DFT results

* HfZrV$_{2}$C$_{3}$N (P2/m, no. 10): DFT-PBEsol (remark: doubtful: the cells may differ in a second way, such as a distortion that only some of them made, so their differences needn't come from the stated change) electronic DOS in a window of about ±0.4 eV centered on the Fermi energy 0.401 states/eV per atom, mixing energy relative to Hf$_{2}$V$_{2}$C$_{3}$N and Zr$_{2}$V$_{2}$C$_{3}$N in the R-3m structure -0.039 meV/atom
* AlB2-type HfB$_{2}$ (P6/mmm, no. 191): DFT-HSE06 electronic DOS in a window of about ±0.4 eV centered on the Fermi energy 0.080 states/eV per atom
* Ca$_{4}$Ir (Pm-3m, no. 221): DFT-HSE06 electronic DOS in a window of about ±0.4 eV centered on the Fermi energy 0.509 states/eV per atom
* Y$_{6}$GeTe$_{3}$Se$_{2}$ (C2/m, no. 12): DFT-PBEsol electronic DOS in a window of about ±0.4 eV centered on the Fermi energy 0.404 states/eV per atom, G$_{H}$ 40.78 GPa, VRH Young's modulus 103.0 GPa, VRH Poisson's ratio 0.262, longitudinal acoustic velocity (polycrystalline average) 4.543 km s⁻¹, polycrystalline transverse sound velocity 2.578 km s⁻¹
* Ba2AgGa3 (Fmmm): r2SCAN+SOC electronic DOS in a window of about ±0.4 eV centered on the Fermi energy 0.641 states/eV per atom
* BaPd2Bi3 (R-3m), neutral N interstitial, 24-atom cell: DFT-PBEsol electronic DOS in a window of about ±0.4 eV centered on the Fermi energy 0.460 states/eV per atom
* MgHf$_{2}$Zr (P4mm, no. 99), substitutional calcium on the magnesium site, 1 in 9: DFT-HSE06 electronic DOS in a window of about ±0.4 eV centered on the Fermi energy 0.771 states/eV per atom
* Hf$_{4}$InSn (P4/mcc, no. 124), substitutional zirconium on the hafnium site, 1 in 16: r2SCAN+rVV10 electronic DOS in a window of about ±0.4 eV centered on the Fermi energy 0.674 states/eV per atom
* Ba3MgLa3Se8 (R-3m), neutral La vacancy, 30-atom cell: DFT-HSE06 electronic DOS in a window of about ±0.4 eV centered on the Fermi energy 0.095 states/eV per atom
* Nb$_{2}$CuZn$_{3}$ (P6$_{3}$/mmc, no. 194): DFT-HSE06 electronic DOS in a window of about ±0.4 eV centered on the Fermi energy 0.639 states/eV per atom
* Hf2Ge (I4/mcm), Au substituting for Hf, 1 in 16: HSEsol electronic DOS in a window of about ±0.4 eV centered on the Fermi energy 0.409 states/eV per atom
* YNiP (P63/mmc), neutral C interstitial, 36-atom cell: DFT-PBEsol electronic DOS in a window of about ±0.4 eV centered on the Fermi energy 0.471 states/eV per atom
* NbPt2SeS2Te3 (Cm): DFT-HSE06 electronic DOS in a window of about ±0.4 eV centered on the Fermi energy 0.359 states/eV per atom
* Ti$_{3}$TaNb$_{2}$Ru$_{6}$ (P-3m1, no. 164), neutral titanium-on-niobium antisite defect, 36-atom cell: HSE12s electronic DOS in a window of about ±0.4 eV centered on the Fermi energy 0.584 states/eV per atom
* Ti3S4Se2 (P3m1): DFT-r2SCAN electronic DOS in a window of about ±0.4 eV centered on the Fermi energy 0.227 states/eV per atom
* La$_{2}$Ni$_{3}$Au$_{4}$ (Fmmm, no. 69): DFT-HSE06 electronic DOS in a window of about ±0.4 eV centered on the Fermi energy 0.376 states/eV per atom
* MgCu5 (F-43m), Zn substituting for Mg, 1 in 4: BLYP electronic DOS in a window of about ±0.4 eV centered on the Fermi energy 0.319 states/eV per atom
* MgPt$_{7}$ (Fm-3m, no. 225): PBEsol+SOC electronic DOS in a window of about ±0.4 eV centered on the Fermi energy 0.989 states/eV per atom
* Mg$_{3}$YCu$_{8}$ (Cm, no. 8): DFT-HSE06 electronic DOS in a window of about ±0.4 eV centered on the Fermi energy 0.382 states/eV per atom
* CaCuO2 (P4/mmm): DFT-PBEsol electronic DOS in a window of about ±0.4 eV centered on the Fermi energy 0.182 states/eV per atom
* Pd$_{8}$Zn$_{2}$As (Immm, no. 71): optB88-vdW electronic DOS in a window of about ±0.4 eV centered on the Fermi energy 0.475 states/eV per atom
* BaRh$_{2}$Si$_{2}$ (P2$_{1}$/c, no. 14), substitutional cobalt on the rhodium site (site 2 of 2), 12.5% Co: r2SCAN+SOC electronic DOS in a window of about ±0.4 eV centered on the Fermi energy 0.322 states/eV per atom
* Hf$_{4}$Ti$_{4}$C$_{5}$ (R3m, no. 160): DFT-HSE06 electronic DOS in a window of about ±0.4 eV centered on the Fermi energy 0.324 states/eV per atom
* TaMoRu3Pt3 (P-6m2), Co substituting for Pt, 1 in 9: DFT (LDA) electronic DOS in a window of about ±0.4 eV centered on the Fermi energy 0.686 states/eV per atom
* WSnS$_{2}$Te$_{2}$ (Cm, no. 8): r2SCAN+rVV10+SOC electronic DOS in a window of about ±0.4 eV centered on the Fermi energy 0.372 states/eV per atom
* HfZr$_{3}$N$_{2}$ (P-3m1, no. 164), neutral zirconium interstitial, 36-atom cell: r2SCAN+SOC electronic DOS in a window of about ±0.4 eV centered on the Fermi energy 0.595 states/eV per atom
* Rh$_{2}$CoAl$_{4}$ (P4/mmm, no. 123), substitutional silver on the rhodium site (site 1 of 2), 1 in 8: TASK electronic DOS in a window of about ±0.4 eV centered on the Fermi energy 0.455 states/eV per atom
* SrCu$_{2}$O$_{3}$ (Cmmm, no. 65): DFT-PBEsol electronic DOS in a window of about ±0.4 eV centered on the Fermi energy 0.301 states/eV per atom
* ZrTiMoCu (F-43m, no. 216), neutral copper-on-zirconium antisite defect, 32-atom cell: DFT-PBEsol electronic DOS in a window of about ±0.4 eV centered on the Fermi energy 0.788 states/eV per atom
* TbRu4P12 (Im-3), neutral P vacancy, 34-atom cell: DFT-r2SCAN electronic DOS in a window of about ±0.4 eV centered on the Fermi energy 0.295 states/eV per atom, spin polarization near E$_{F}$ -28.68 %, M$_{tot}$ per cell 11.84 μ_B, largest local spin magnetic moment μ$_{spin}$ 5.903 μ_B
* Y$_{2}$Sc$_{2}$CSb$_{2}$ (I4/mmm, no. 139), neutral yttrium vacancy defect, 35-atom cell: DFT-PBEsol electronic DOS in a window of about ±0.4 eV centered on the Fermi energy 0.632 states/eV per atom
* Zr$_{2}$InGa$_{2}$ (P4/mbm, no. 127), neutral zirconium interstitial, 30-atom cell: DFT-PBEsol electronic DOS in a window of about ±0.4 eV centered on the Fermi energy 0.526 states/eV per atom